Simulation summary

We ran r²SCAN+rVV10 on B9 Mg2 N9 Na4 S6 Se10 Sn6 (space group P-6m2) and found that its volume per atom is 19.1 Å3/atom.

When the (01-18) facet of Ba4 O3 (space group R-3m) is calculated with r²SCAN+rVV10, the electron work function is 2.59 eV.

We ran HSE06 on Mg6IrV11O36 (space group Cm) and found that its calculated energy gap is 2.17 eV.

When Co1 Ge1 O6 Te1 (space group P4_2nm) is calculated with r2SCAN, the total magnetic moment per atom is 0.00 μ_B/atom.

When Mo2 O7 Y2 (space group I4_1/a) is calculated with r²SCAN+U+rVV10, the formation energy per atom is -2.97 eV atom⁻¹.

We ran r2SCAN on the (011) facet of Ac3 S2 Sn1 (space group Pmma) and found that its electron work function is 2.96 eV.

We ran r2SCAN on ordered Hf2.25Ti2.75Si3 (space group P-62m) and found that its bulk modulus is 148 GPa.

When the (21-34) facet of Al1 O6 Sc3 (space group R-3) is calculated with r²SCAN+rVV10, the semilocal EA is 1.33 eV and the VBM depth below vacuum (semi-local functional) is 6.31 eV.

When the (100) facet of cristobalite-type BPO4 is calculated with r2SCAN, the E_surf is 0.81 J m-2.

We ran r2SCAN on the (11-20) facet of N16 O9 W1 Zr15 (space group R3) and found that its E_surf is 1.55 J m-2.

We ran r2SCAN on the (100) facet of Mg1 O6 Sb2 (space group P4_2/mnm) and found that its E_surf is 1.47 J m-2.

We ran r²SCAN, against HSE06's band edges on H at an interstitial site in Cu2 Hf1 Rb2 Se4 (space group P4_2/mcm) and found that its acceptor transition level relative to the valence band maximum is 1.41 eV and its distance of the deepest charge transition level from the closer band edge is 1.40 eV.